Simulation summary

Within r²SCAN, an O atom (bonded to 2 Ga and 2 Zn; 3.48 Å from the defect) at an O vacancy holding one H (charge +1; as H on metal; the missing O was bonded to 2 In, 1 Ga and 1 Zn; nearest metals Ga at 2.0 Å, In at 2.3 Å, Zn at 2.3 Å, In at 2.4 Å and Zn at 3.3 Å) in amorphous InGaZnO4 (remark: not checked against measurements; a learned potential made the glass; without the cell's charged background, about 0.2 eV higher per unit of positive charge; with the core hole its sign may differ) is found to have an initial-state O 1s core-level binding energy shift relative to the O average in the defect-free film of 0.14 eV and an initial-state ΔBE(O 1s) vs. the same atom without the defect of 0.21 eV.